With DFT (r2SCAN), we obtain for Ta4NiSi (P4/mcc) a V/N of 15.8 Å³ per atom.

With r2SCAN+rVV10, we obtain for Sc₄MgCl (P-6m2, no. 187) a V/N of 22.6 Å³ per atom.

With r2SCAN+rVV10, we obtain for Ba₃Ag₄ (Immm, no. 71) a V/N of 32.9 Å³ per atom.

With DFT (r2SCAN), we obtain for LiMg₂RhF₈ (P-42₁m, no. 113) a V/N of 11.0 Å³ per atom.